Computed values

Task: estimate the PBE0-D3(BJ)//ωB97X-D3(BJ) result for the gas-phase dissociation tBu-dad → (CH3)3CNCHCNC(CH3)3 + H (parent molecule: 1,4-di-tert-butyl-1,4-diazabutadiene) (remark: not checked against measurements).
Answer: bond dissociation energy at 0 K 3.80 eV

Q: What does r2SCAN+rVV10 give for the reaction Si2H6(g) → Si2H5* + H* (dissociative adsorption) at the two atoms of one dimer (bare Si and bare Si) on otherwise Cl-covered Si(001)-2×1 (2.36 nm² cell) (remark: not checked against measurements)?
A: The adsorption energy before reaction (negative if bound) is -0.70 eV and the reaction energy (from the separated reactants to the product) is -2.47 eV.

Task: estimate the rev-vdW-DF2 result for Zn_Ta in TaSi2(10-12) (Si-terminated, site depth 4.2 Å) (remark: this method missed its lab check on pure metals).
Answer: substitution energy (Zn taken from solid Zn, Ta returned to solid Ta) 3.64 eV

Q: What does r2SCAN+rVV10 give for the band of the antisymmetric Mo-Cl stretch of Cl bonded to Mo (the higher in wavenumber of 2 such; one mode per cell) at the reacting site before the step O-MoCl4* + NH3 → O-MoCl3(NH2)* + HCl (earlier: MoCl5 binds at O-H and loses Cl as HCl) on (101) surface of α-cristobalite SiO2 with 4.9 Q³ silanols/nm² (simulation cell of 1.6 nm²)?
A: The mean length of the stretching bonds is 2.246 Å and the Cartesian force constant between the bond's two atoms (along the bond) is 14.7 eV/Å².

Task: estimate the HSE06 on r2SCAN geometries result for an O atom (bonded to 3 In and 1 Ga; 2.73 Å from the defect) at an O vacancy (charge 0; the missing O was bonded to 1 In and 2 Ga; nearest metals Ga at 1.4 Å, Ga at 1.6 Å, In at 2.6 Å, In at 3.8 Å and In at 3.9 Å) in amorphous oxide of In and Ga in the atomic ratio 1:1 (remark: such values missed their lab check; a learned potential made the glass).
Answer: quadrupole coupling C_Q of ¹⁷O 1.60 MHz

Task: estimate the scalar-relativistic r2SCAN result for a two-atom system of uncharged Mo and La in free space (pair energy minus the sum of the isolated-atom energies, lowest state found) (remark: not checked against measurements).
Answer: interaction energy (0.35 Å apart) 8844.4 eV, interaction energy (0.4 Å apart) 6091.1 eV, interaction energy (0.45 Å apart) 4382.6 eV, interaction energy (0.5 Å apart) 3241.8 eV, interaction energy (0.6 Å apart) 1836.9 eV and interaction energy (0.7 Å apart) 1058.9 eV

Q: What does ωB97M-V//ωB97X-D3(BJ) give for the gas-phase silylation reaction Ir(CH2CHCH2)(CO)3 + Si2H6 → Ir(SiH3)(CO)3 + SiH3CH2CHCH2 (remark: not checked against measurements)?
A: The reaction enthalpy at 298 K is -27.3 kJ/mol, the Gibbs energy of reaction at 100 °C and 1 bar is -44.2 kJ/mol, the Gibbs energy of reaction at 200 °C and 1 bar is -48.1 kJ/mol, the Gibbs energy of reaction at 300 °C and 1 bar is -51.8 kJ/mol and the Gibbs energy of reaction at 400 °C and 1 bar is -55.4 kJ/mol.

Q: What does r2SCAN-D4/SMD//B3LYP-D4 with 12 explicit outer waters give for H⁺ dissociation from aqueous [NbOF(OH)3(H2O)]⁻ to form [NbOF(OH)4]²⁻ (remark: the same calculation in ωB97M-V/SMD missed its lab check; the method's mean absolute error on like measurements is 2.6 log units)?
A: The pKa at 25 °C is 4.6.